Calculated properties

## intermetallic CaMg₃Cu in #62
DFT (r2SCAN) results
mass density: 2.52 g/cm^3
energy relative to competing phases: 40 meV/atom
cohesion energy: 2.31 eV/atom
density of states at the Fermi energy: 0.53 per eV per atom

## InGaTeSe in #187
DFT (r2SCAN) results
mass density: 5.18 g/cm^3
energy relative to competing phases: 26 meV/atom
cohesion energy: 3.07 eV/atom

## thallium titanium oxide (Tl₂Ti₄O₉) in #12
r2SCAN+rVV10 results
mass density: 6.03 g/cm^3
energy relative to competing phases: 3 meV/atom
cohesion energy: 6.21 eV/atom

## intermetallic Sc₃HfIr₄ in #123
DFT (r2SCAN) results
mass density: 13.33 g/cm^3
energy relative to competing phases: 16 meV/atom
cohesion energy: 6.96 eV/atom
density of states at the Fermi energy: 0.28 per eV per atom

## HfOS in #198
DFT (r2SCAN) results
mass density: 8.21 g/cm^3
energy relative to competing phases: -4 meV/atom
cohesion energy: 6.86 eV/atom

## Pt3In4 in R-3m
DFT (r2SCAN) results
mass density: 11.75 g/cm^3
energy relative to competing phases: 62 meV/atom
cohesion energy: 4.36 eV/atom
density of states at the Fermi energy: 0.48 per eV per atom

## RuCuGe24Si32P6 in P1
DFT (r2SCAN) results
mass density: 3.75 g/cm^3
energy relative to competing phases: 99 meV/atom
cohesion energy: 4.24 eV/atom
density of states at the Fermi energy: 0.16 per eV per atom

## indium rhenium selenide (In₁₇ReSe₂₇) in #1
r2SCAN+rVV10 results
mass density: 6.01 g/cm^3
energy relative to competing phases: 40 meV/atom
cohesion energy: 3.42 eV/atom
density of states at the Fermi energy: 0.00 per eV per atom